DFT results

harmonic transition-state theory on optB88-vdW//rev-vdW-DF2 run on reaction Al(Cp)* → Al* + (Cp)* on Al-terminated γ-TiAl(110) (remark: the same calculation in rev-vdW-DF2 missed its lab check on barriers) finished: log10 of the forward rate constant in s⁻¹ (200 °C) = 2.7, log10 of the forward rate constant in s⁻¹ (300 °C) = 4.4, log10 of the forward rate constant in s⁻¹ (400 °C) = 5.7, log10 of the backward rate constant in s⁻¹ (300 °C, per site at unit coverages) = 11.0, log10 of the reaction probability per collision from the gas (300 °C) = 0.0
r2SCAN+rVV10 run on free-standing h-BN monolayer with one B vacancy, the 3 atoms bordering it swapped for O, plus one Zn adatom, where the atom settles on the sheet finished: Bader charge of Zn = 0.03 e, Hirshfeld moment of Zn = 0.00 μB, net spin moment = 0 μB, shortest Zn-O distance = 3.18 Å
r2SCAN run on Pca2₁ HfO2 with 6.25% Ca on cation sites, compensated by vacancies on 3.12% of O sites, ε_biax = 0%, (001) film, one Hf30Ca2O62 SQS, monodomain, axes: 1 long, 3 along P (P = 0 in fluorite) (remark: not checked against measurements) finished: elastic constant C11 = 353 GPa, elastic constant C22 = 378 GPa, elastic constant C33 = 384 GPa, elastic constant C23 = 127 GPa, elastic constant C13 = 109 GPa, elastic constant C12 = 138 GPa
ωB97M-V with measured sublimation enthalpies run on the reaction 1/2 [RhCl(PF3)2]2(g) + 1/6 B2H6(g) → Rh(s) + 1/3 BCl3(g) + 2 PF3(g) + 1/2 H2(g) (remark: this method missed its lab check) finished: reaction enthalpy at 298 K = 0.09 eV